[r2SCAN] SrCa2Fe6As6 [C2/m, no. 12]: average net Bader charge per Sr atom = 1.44 e, average net Bader charge per Ca atom = 1.47 e, average net Bader charge per Fe atom = 0.48 e, average net Bader charge per As atom = -1.21 e
[r2SCAN] Ti3TaMn8 [P3m1, no. 156]: cell volume per atom = 14.2 Å3/atom
[r2SCAN] NbNiCuZn [P4mm, no. 99]: real part of the dielectric function at 633 nm = -7.7, imaginary relative permittivity (2nk) at 633 nm = 14
[r²SCAN+rVV10] C4H10AuO2PSe2 [Iba2]: cell volume per atom = 11.7 Å3/atom